Computed values

We ran BLYP on a neutral O vacancy (site 1 of 4) in bismuth zirconium tungsten oxide Bi$_{2}$ZrWO$_{8}$ [No. 5] (24-atom cell, from the pure elements) (remark: doubtful: it includes the strain energy of another functional's geometry) and found that its defect formation energy is 4.3 eV.
We ran r²SCAN+D3(BJ) on a neutral As vacancy (next to 4 Ga) in gallium aluminum arsenide GaAlAs$_{2}$ [No. 160] (32-atom cell, from the pure elements) (remark: doubtful: it includes the strain energy of another functional's geometry) and found that its defect formation energy is 3.7 eV.
We ran PBE+D3(BJ) on the neutral In self-interstitial in copper indium gallium telluride Cu$_{2}$InGaTe$_{4}$ [No. 82] (32-atom cell, from the pure elements) (remark: doubtful: it includes the strain energy of another functional's geometry) and found that its defect formation energy is 1.8 eV.
We ran SevenNet-l3i5 (machine-learned potential) on neutral Ga on the As site in InGa$_{5}$P$_{5}$As [No. 156] (48-atom cell, from the pure elements) and found that its defect formation energy is 1.4 eV.
When a neutral Zn vacancy (site 3 of 3) in magnesium zinc oxide Mg$_{4}$Zn$_{3}$O$_{7}$ [No. 8] (28-atom cell, from the pure elements) is calculated with PBE+D3(BJ) (remark: doubtful: it includes the strain energy of another functional's geometry), the defect formation energy is 4.9 eV.
When a neutral C vacancy (3-fold site) in TaSiC$_{2}$ [No. 186] (32-atom cell, from the pure elements) is calculated with GGA-PBEsol, the defect formation energy is 1.5 eV.
We ran MACE-MPA-0 (machine-learned potential) on neutral Co on the Ni site in intermetallic CoNiCu [No. 156] (27-atom cell, from the pure elements) and found that its defect formation energy is 0.0 eV.
When a neutral Cs vacancy in cesium platinum carbide Cs$_{2}$PtC$_{2}$ [No. 164] (30-atom cell, from the pure elements) is calculated with r²SCAN, the defect formation energy is 1.8 eV.
We ran GGA-PBE on a neutral Ga vacancy in indium gallium nitride InGaN$_{2}$ [No. 156] (under -1% of biaxial strain in the (0001) plane (on the ordered crystal's own axes), 36-atom cell, from the pure elements) and found that its defect formation energy is 6.7 eV.
We ran PET-OMat-S (machine-learned potential) on neutral Sb on the Ga site (site 2 of 4) in Ga$_{4}$Al$_{2}$P$_{5}$Sb [No. 1] (24-atom cell, from the pure elements) and found that its defect formation energy is 2.5 eV.
We ran PW91 on a neutral P-on-Ga antisite in GaP [R-3m] (under +0.75% of biaxial strain in the (0001) plane, 28-atom cell, P-rich) (remark: doubtful: it includes the strain energy of another functional's geometry) and found that its defect formation energy is 1.5 eV.
When a neutral O vacancy (site 1 of 6) in hafnium zirconium oxide HfZr$_{3}$O$_{8}$ [No. 38] (24-atom cell, from the pure elements) is calculated with GGA-PBEsol, the defect formation energy is 6.3 eV.
When neutral Ge on the Pt site in half-Heusler TiPtGe [No. 216] (24-atom cell, from the pure elements) is calculated with PET-OMat-S+D3(BJ) (machine-learned potential), the defect formation energy is 3.8 eV.
We ran revTPSS on a neutral Hf-on-Sn antisite in Hf2SnSiO8 [I-4m2] (48-atom cell, from the pure elements) (remark: doubtful: it includes the strain energy of another functional's geometry) and found that its defect formation energy is -4.9 eV.
We ran rev-vdW-DF2 on a neutral Te vacancy (site 5 of 7) in GeBi2Sb2Te7 [P3m1] (36-atom cell, from the pure elements) and found that its defect formation energy is 2.0 eV.
When a neutral O vacancy (next to 2 Ge and 1 Si) in GeSiO$_{4}$ [No. 65] (24-atom cell, from the pure elements) is calculated with GGA-PBEsol, the defect formation energy is 4.8 eV.